compound	space group	system	functional	remark	result
Ag5CuSn2	Fmm2	Zn substituting for Ag (site 2 of 5), 1 in 20	SG4	-	density of states within about 0.4 eV of the Fermi energy 0.263 states/eV per atom
2H-NbS2	-	-	DFT (LDA)	-	density of states within about 0.4 eV of the Fermi energy 0.716 states/eV per atom
Sn2YCa	P4/mmm	La-for-Y substitution, doped with 25% lanthanum	BLYP	-	density of states within about 0.4 eV of the Fermi energy 0.647 states/eV per atom
Ti2Ge	P4/nmm	neutral Ti self-interstitial, 24-atom host supercell	DFT (r2SCAN)	-	density of states within about 0.4 eV of the Fermi energy 0.857 states/eV per atom
ordered Sr0.75Ca0.25FeO3	P4/mmm	neutral O-site vacancy (site 2 of 3), 40-atom host supercell	DFT (r2SCAN)	-	density of states within about 0.4 eV of the Fermi energy 0.179 states/eV per atom; spin polarization near the Fermi level -21.18 %; largest single-site spin moment (m_max) 3.533 Bohr magnetons
Ti4SiC2S	P-6m2	-	r2SCAN+D3(BJ)	-	density of states within about 0.4 eV of the Fermi energy 0.343 states/eV per atom
AgPt9Mg2	P4/mmm	Au-for-Mg substitution, on 1 of 8 sublattice sites	MS-PBEl	-	density of states within about 0.4 eV of the Fermi energy 0.766 states/eV per atom
Bi3Ag4Ba2Sb	P-4m2	neutral Ba-site vacancy, 30-atom host supercell	DFT-PBEsol	-	density of states within about 0.4 eV of the Fermi energy 0.400 states/eV per atom
In3Sc2La	P4/mmm	Ti-for-Sc substitution, on 1 of 8 sublattice sites	DFT-PBEsol	-	density of states within about 0.4 eV of the Fermi energy 0.862 states/eV per atom
AuBe12	I4/mmm	Pd-for-Au substitution, on 1 of 4 sublattice sites	r2SCAN+SOC	-	density of states within about 0.4 eV of the Fermi energy 0.205 states/eV per atom
In4Mg9	I4/m	Au-for-Mg substitution (site 3 of 3), on 1 of 27 sublattice sites	DFT-PBEsol	-	density of states within about 0.4 eV of the Fermi energy 0.384 states/eV per atom
Ni2Ge	P-62m	Zn-for-Ge substitution (site 1 of 2), on 1 of 9 sublattice sites	hybrid DFT (HSE06)	doubtful: it relaxed to a cell whose proportions differ from the given one's by over 8%	density of states within about 0.4 eV of the Fermi energy 0.330 states/eV per atom